Simulation summary

Crystal; System; Theory; Remark; Nuclear quadrupole coupling constant C_Q of ¹⁷O [MHz]
reduced-density amorphous InGaZnO4 (ρ = 5.24 g cm⁻³); "O atom (bonded to 1 In and 3 Zn; 3.98 Å from the defect) at an O vacancy holding two H (charge +2; as one H on metal and a hydroxyl; the missing O was bonded to 2 Ga and 1 Zn; nearest metals Ga at 1.7 Å, Ga at 1.9 Å, In at 4.0 Å, Ga at 4.0 Å and Zn at 4.2 Å)"; LAK on r2SCAN geometries; "such values missed their lab check; a learned potential made the glass"; -1.72